Calculations on an O atom (bonded to 1 In, 1 Ga and 2 Zn; 3.31 Å from the defect) at interstitial H (charge +1; as a hydroxyl; nearest metals Ga at 2.6 Å, Zn at 2.6 Å, In at 2.7 Å, In at 2.7 Å and In at 2.7 Å) in amorphous In-Ga-Zn-O (In:Ga:Zn = 2:3:1) with r2SCAN (remark: such values missed their lab check; a learned potential made the glass; the structure isn't a minimum in HSE06; includes a lasting rearrangement of the glass) yield a ¹⁷O QCC (C_Q) of -4.44 MHz and an electric-field-gradient (EFG) asymmetry η of 0.39.